Simulation summary

## orthorhombic GaIn<sub>2</sub>Sb<sub>5</sub>Tl<sub>2</sub> [Imm2, orthorhombic]
PBE results
remark: doubtful
density of states within about 0.2 eV of the Fermi level: 0.058 states/eV per atom

## cubic Co<sub>2</sub>Hf [Fd-3m, cubic], at p = 9 GPa
PBE results
density of states within about 0.2 eV of the Fermi level: 1.343 states/eV per atom

## hexagonal AlC<sub>2</sub>Cr<sub>4</sub>Pb [P-6m2, hexagonal], using the Cr<sub>4</sub>AlGeC<sub>2</sub> cell parameters
PBEsol results
density of states within about 0.2 eV of the Fermi level: 0.854 states/eV per atom
spin polarisation near the Fermi level: 1.40 %
largest spin moment on one atom: 0.374 μB

## tetragonal O<sub>2</sub>SSnSr [P4/mmm, tetragonal], at p = 3 GPa
PBEsol results
remark: doubtful
density of states within about 0.2 eV of the Fermi level: 0.043 states/eV per atom

## hcp Ru [P63/mmc], at 16 GPa
rSCAN results
density of states within about 0.2 eV of the Fermi level: 0.743 states/eV per atom

## trigonal NbS<sub>3</sub>SeW [P3m1, trigonal]
PBE results
density of states within about 0.2 eV of the Fermi level: 0.450 states/eV per atom

## layered perovskite Sr2MoO4 [I4/mmm]
SCAN results
density of states within about 0.2 eV of the Fermi level: 0.337 states/eV per atom

## hexagonal Bi<sub>2</sub>Cl<sub>2</sub>MoW [P-6m2, hexagonal]
RPBE results
density of states within about 0.2 eV of the Fermi level: 0.960 states/eV per atom
spin polarisation near the Fermi level: 24.91 %
largest spin moment on one atom: 1.014 μB

## Ba2FeSnO6 [Fm-3m]
PBE results
remark: doubtful
density of states within about 0.2 eV of the Fermi level: 0.155 states/eV per atom
spin polarisation near the Fermi level: 98.67 %

## L12 Co<sub>3</sub>Nb [Pm-3m, cubic]
r2SCAN results
density of states within about 0.2 eV of the Fermi level: 0.749 states/eV per atom
mean Fermi velocity: 3.045 10⁵ m/s
shear modulus (Hill average): 145.1 GPa
Young's modulus (Hill average): 366.4 GPa
elastic constant C11: 402.5 GPa
elastic constant C12: 184.9 GPa

## trigonal S<sub>3</sub>SeTaW [P3m1, trigonal], biaxial ε<sub>∥</sub> = +1%, (0001) plane
LDA results
density of states within about 0.2 eV of the Fermi level: 0.429 states/eV per atom

## TaHf2NbGe4 [Pmmm], +2.4% biaxial strain in the (001) plane
r2SCAN results
density of states within about 0.2 eV of the Fermi level: 0.478 states/eV per atom
energy relative to the unstrained cell: 11.40 meV/atom
mean in-plane stress, positive in tension: 4.224 GPa